Computed values

wurtzite CoO(0001) with 5.7 bridging OH per nm² (a model of cobalt's native oxide), reaction [C2H3O2]* + HfCl4 → Cl* + [C2H3O2]HfCl3* at a full inhibitor layer of acetic acid (bound by AcOH + OH* → C2H3O2* + H2O; 5.7 per nm²), 1.40 nm² cell / rev-vdW-DF2//r²SCAN+rVV10 (remark: not checked against measurements; in the adsorbed product the ligand only bridges to the surface; this method nearly closes the oxide's gap) / reaction energy (from the separated reactants to the adsorbed products): -1.16 eV
Pt(111) with 3.7 F per nm² on its terrace, etch step *PtF4 + *F → PtF5(g) (the Pt is an adatom, and takes F from the terrace), 1.07 nm² cell / r²SCAN+rVV10 (remark: not checked against measurements; other bonds change too) / reaction energy (to the adsorbed products, before desorption): 0.03 eV
reaction ring-C6* → chain-C6* on Ni-terminated δ-Ni2Si(100) (axes b < a < c), chain-C6: a chain of bare carbon atoms, ring-C6: a ring of bare carbon atoms / rev-vdW-DF2 (remark: not checked against measurements) / reaction energy (each species adsorbed separately): -1.51 eV
the reaction Ta(NH2)F2* → Ta(NH)F2* + H* on N-terminated ε-TaN(10-11) / optB88-vdW//rev-vdW-DF2 (remark: this method puts whole depositions too far uphill) / reaction energy (each species adsorbed separately): -1.13 eV
model SiOCH: methylated a-SiO2, 2.8 Si-CH3 nm⁻², 1.4 OH nm⁻², reaction O-H* + Ru(dmbd)(CO)3 → O-Ru(CO)3(dmbd·H)* (Ru(dmbd)(CO)3 = tricarbonyl(2,3-dimethylbutadiene)ruthenium) at a full inhibitor layer of acetic acid (bound by AcOH + OH* → C2H3O2* + H2O; 0.7 per nm²), surface cell area 1.45 nm² / r²SCAN+rVV10 (remark: not checked against measurements; one patch of a glass that a learned potential made; the slab may have a lower form) / reaction energy (from the separated reactants to the adsorbed products): 1.46 eV
Si(100)-(2×1), with one Cl on each dimer atom, reaction Cl* + SiH3Me → H* + SiH2MeCl (SiH3Me = methylsilane), 1.18 nm² cell / ωB97M-V//r²SCAN+rVV10 (remark: not checked against measurements) / reaction energy (from the separated reactants to the adsorbed products): -0.28 eV / reaction energy (from the separated reactants to the separated products): -0.13 eV
the reaction SiH2I2* → SiHI2* + H* on Si-terminated tetragonal MoSi2(112) / RPBE//rev-vdW-DF2 (remark: not checked against measurements) / reaction energy (each species adsorbed separately): -1.18 eV
CCH2CH2C + O → CCH2CHC + OH reaction with all species adsorbed on Ru(0001) / rev-vdW-DF2 (remark: not checked against measurements) / reaction energy (each species adsorbed separately): 0.52 eV